orthorhombic ScZrNiRu [Pmmm, No. 47] / r²SCAN / shortest Sc–Ni distance 2.77 Å / shortest Zr–Ru distance 2.77 Å
monoclinic Tl2SrI8 [C2/m, No. 12] / r²SCAN+rVV10 / shortest Tl–I distance 2.75 Å / shortest Sr–I distance 3.28 Å
C10H10Cl2N2 [P-1] / r²SCAN+rVV10 / shortest C–H distance 1.08 Å / shortest C–N distance 1.31 Å / C–C nearest-neighbor distance 1.39 Å / shortest C–Cl distance 1.73 Å
hexagonal Ta4GeC2N [P-6m2, No. 187] / r²SCAN / shortest Ta–C distance 2.17 Å / shortest Ta–N distance 2.33 Å / shortest Ta–Ge distance 2.71 Å
monoclinic Sr5Ge5Si2 [C2/m, No. 12] / r²SCAN / shortest Ge–Si distance 2.40 Å / Ge–Ge nearest-neighbor distance 2.91 Å / shortest Sr–Si distance 3.24 Å / shortest Sr–Ge distance 3.26 Å
orthorhombic Sr7Sn3N2 [Cmmm, No. 65] / r²SCAN / shortest Sr–N distance 2.42 Å / Sn–Sn nearest-neighbor distance 3.25 Å / shortest Sr–Sn distance 3.50 Å
monoclinic BaZnAlF7 [P21/c, No. 14] / r²SCAN / shortest Al–F distance 1.78 Å / shortest Zn–F distance 1.98 Å / shortest Ba–F distance 2.58 Å
rhombohedral CsNa(BF4)2 [R-3, No. 148] / r²SCAN / shortest B–F distance 1.40 Å / shortest Na–F distance 2.29 Å / shortest Cs–F distance 3.09 Å
KCuP3O9 [P1] / r²SCAN / shortest P–O distance 1.48 Å / shortest Cu–O distance 1.97 Å / shortest K–O distance 2.64 Å
monoclinic Pd2AgS [P21/c, No. 14] / r²SCAN / shortest Pd–S distance 2.30 Å / shortest Pd–Ag distance 2.80 Å
hexagonal Sc3PtZn3Si2 [P-62m, No. 189] / r²SCAN / shortest Zn–Si distance 2.51 Å / shortest Pt–Zn distance 2.60 Å / shortest Sc–Pt distance 2.74 Å
rhombohedral CuHPO4 [R-3, No. 148] / r²SCAN+U / shortest H–O distance 0.99 Å / shortest P–O distance 1.52 Å / shortest Cu–O distance 1.93 Å
TaMn2Al5 [I4/mmm] / r²SCAN / shortest Mn–Al distance 2.57 Å / shortest Ta–Al distance 2.75 Å
rhombohedral FrPaAs2 [R-3m, No. 166] / r²SCAN+rVV10 / shortest Pa–As distance 2.85 Å / shortest Fr–As distance 3.74 Å
tetragonal TiPd6Bi [P4/mmm, No. 123] / r²SCAN / Pd–Pd nearest-neighbor distance 2.72 Å / shortest Ti–Pd distance 2.72 Å / shortest Pd–Bi distance 2.82 Å
monoclinic Tl2Hg2RhO6 [C2/m, No. 12] / r²SCAN / shortest Rh–O distance 2.00 Å / shortest Hg–O distance 2.08 Å / shortest Tl–O distance 2.30 Å
monoclinic Zr3Zn2 [C2/m, No. 12] / r²SCAN / Zn–Zn nearest-neighbor distance 2.64 Å / shortest Zr–Zn distance 2.80 Å
Ca6RuGa2 [P-62m] / r²SCAN / shortest Ca–Ru distance 2.89 Å / shortest Ca–Ga distance 3.24 Å
hexagonal Gd3Rh2Cd3 [P-62m, No. 189] / r²SCAN / shortest Gd–Rh distance 2.92 Å / shortest Rh–Cd distance 2.98 Å
tetragonal RbTlGa2F8 [I-4, No. 82] / r²SCAN / shortest Ga–F distance 1.78 Å / shortest Rb–F distance 2.81 Å / shortest Tl–F distance 2.81 Å
Hg2Sn3S8 [C2/m] / r²SCAN+rVV10 / shortest Hg–S distance 2.46 Å / shortest Sn–S distance 2.55 Å
rhombohedral Ca2Cu3Si [R-3m, No. 166] / r²SCAN / shortest Cu–Si distance 2.59 Å / shortest Ca–Cu distance 3.02 Å
IrSe2F [P3m1] / r²SCAN+rVV10 / shortest Se–F distance 1.80 Å / shortest Ir–Se distance 2.40 Å
monoclinic TiFePt3 [C2/c, No. 15] / r²SCAN / shortest Fe–Pt distance 2.65 Å / shortest Ti–Pt distance 2.66 Å / Pt–Pt nearest-neighbor distance 2.75 Å
Li2MnZr6Cl15 [I4/mmm] / r²SCAN / shortest Mn–Zr distance 2.40 Å / shortest Li–Cl distance 2.56 Å / shortest Zr–Cl distance 2.56 Å
tetragonal Mg2MnPt9 [P4/mmm, No. 123] / r²SCAN / shortest Mn–Pt distance 2.76 Å / Pt–Pt nearest-neighbor distance 2.76 Å / shortest Mg–Pt distance 2.77 Å
monoclinic Pb2HgO2BrCl [Cm, No. 8] / r²SCAN / shortest Hg–O distance 2.04 Å / shortest Pb–O distance 2.35 Å / shortest Hg–Cl distance 3.08 Å / shortest Hg–Br distance 3.16 Å
monoclinic PtSc4Se2S [P2/m, No. 10] / r²SCAN / shortest Pt–Sc distance 2.62 Å / shortest Sc–S distance 2.65 Å / shortest Sc–Se distance 2.77 Å
hexagonal GdOs2 [P63/mmc, No. 194] / r²SCAN / Os–Os nearest-neighbor distance 2.58 Å / shortest Gd–Os distance 3.11 Å
orthorhombic NiTeO4 [Imma, No. 74] / r²SCAN+U / shortest Te–O distance 1.88 Å / shortest Ni–O distance 2.06 Å
orthorhombic K2GaB5O10·4H2O [C2221, No. 20] / r²SCAN / shortest H–O distance 0.96 Å / shortest B–O distance 1.34 Å / shortest Ga–O distance 1.82 Å / shortest K–O distance 2.72 Å
C14H14CdN4S2 [P21/c] / r²SCAN+rVV10 / shortest N–H distance 1.02 Å / shortest C–H distance 1.08 Å / shortest C–N distance 1.17 Å / C–C nearest-neighbor distance 1.39 Å / shortest C–S distance 1.64 Å / shortest Cd–N distance 2.28 Å